- MgC2 (P42/mnm), -0.8% biaxial strain in the (110) plane: PBEsol lowest optical phonon at the zone centre (negative if imaginary) -114.0 cm⁻¹, mean electronic relative permittivity 4.334, long-wavelength refractive index (mean over directions) 2.082
- cubic ScSi4Zr (F-43m, no. 216): MACE-MPA-0 (machine-learned potential) lowest optical phonon at the zone centre (negative if imaginary) 81.41 cm⁻¹
- tetragonal PdPt3Zn4 (P4/mmm, no. 123): HISS lowest optical phonon at the zone centre (negative if imaginary) 55.13 cm⁻¹
- tetragonal Mg4O5Zn (I4/m, no. 87): MACE-MPA-0 (machine-learned potential) lowest optical phonon at the zone centre (negative if imaginary) 179.3 cm⁻¹